Formula & System & Method & Remark & Proportion of the valence band edge derived from oxygen states & Nb contribution to the conduction band minimum & Hf contribution to the conduction band minimum & O contribution to the conduction band minimum \\
\hline
perovskite SrHfO3 with 1 Ga_Hf and 1 Nb_Hf substitutions in 8 formula units & lowest arrangement found, stress-free, space group P-1 & r2SCAN+rVV10 & not checked against measurements & 0.96 & 0.61 & 0.22 & 0.14 \\